According to MACE-MPA-0+D3(BJ) (machine-learned potential), a neutral Mo-site vacancy (site 2 of 2) in WMoS<sub>2</sub>Se<sub>2</sub> (Pm, monoclinic) (24-atom cell, from the pure elements) has a formation energy of 4.39 eV.

At the PET-MAD-S 1.6 (machine-learned potential) level, MgCd<sub>2</sub>HgSe<sub>4</sub> (Cm, monoclinic) shows a volume per atom of 28.4 A^3/atom.

According to DFT (PBEsol), a neutral H interstitial defect in Al<sub>2</sub>Ni (P-3m1, trigonal) (27-atom cell) has a largest atomic shift in the host crystal of 0.054 angstrom.

According to revPBE, a (110)-oriented rock-salt TiN surface (Fm-3m, cubic) (10.4 Å film) has a surface energy of 2.61 J m⁻².

According to DFT (PBE), Si replacing Al in KAlGeO<sub>4</sub> (P31c, trigonal) (25% Si) (remark: doubtful: the moment doesn't fit the electron count, so bands are partly filled on this k-mesh) has a net spin magnetic moment per cell of 0.875 μ_B and a maximum local spin moment of 0.339 μ_B.

According to revPBE, a (11-20)-oriented GaAl<sub>2</sub>P<sub>3</sub> surface (P3m1, trigonal) (9.7 Å film) has a calculated minimum direct band gap of 1.188 eV.

According to PBE+D3(BJ), a (010)-oriented Al<sub>4</sub>P<sub>2</sub>AsSb surface (Cm, monoclinic) (4.1 Å film) (remark: doubtful: it includes the strain energy of another functional's geometry) has a surface energy of 0.80 J m⁻².

At the PET-OMAD-S (machine-learned potential) level, Hf<sub>2</sub>ZrSe<sub>6</sub> (C2/m, monoclinic) (remark: doubtful: it includes the strain energy of another functional's geometry) shows a heat of formation of -1.33 eV per atom.